With rev-vdW-DF2, we obtain for Ti(NH3)CpCl2 adsorbed on N/Ti-terminated TiN(100) (remark: some starts fell apart, so it may be short-lived) a shortest bond from adsorbate Ti to surface N of 2.15 Å, a shortest bond from adsorbate Ti to surface Ti of 2.99 Å, a shortest bond from adsorbate Cl to surface Ti of 2.49 Å, a longest Ti-C bond length within the adsorbate of 2.44 Å, a longest C-C bond length within the adsorbate of 1.42 Å and a Ti-Cl bond length within the adsorbate of 2.52 Å.